DFT results

crystal	system	theory	remark	result
amorphous phase of WO3	one H2 molecule	transition-state theory on r2SCAN on r2SCAN+rVV10 geometries	not checked against measurements; a learned potential made the glass; its cells are open ones, with large voids; may be far too high, as there is hardly a barrier; uncertain by an order of magnitude or more; a real film may be far more permeable; in some cells a lower path may be missing, or the top is approximate, as no saddle converged	log10 of the permeability coefficient in mol/(m·s·Pa) at infinite dilution and 25 °C, median over 3 simulation cells -11.9; log10 of the permeability coefficient in mol/(m·s·Pa) at infinite dilution and 200 °C, median over 3 simulation cells -11.6; log10 of the permeability coefficient in mol/(m·s·Pa) at infinite dilution and 400 °C, median over 3 simulation cells -11.4
Cl-for-OH exchanged (6.9 nm⁻²) reconstructed amorphous InGaZnO4 with OH	recoil ejection of ZnCl from the surface, Zn at z_top − 1.70 Å (z_top = highest atom), ZnCl kicked as one unit along the outward normal with its shared ligands, bonded to the surface via 3 Zn-O, 1 Zn-Cl and 2 Cl-Zn, A = 1.16 nm², T = 0 K	RPBE on r2SCAN geometries	not checked against measurements; a learned potential made the glass	unrelaxed removal energy of neutral ZnCl (all atoms fixed) 6.42 eV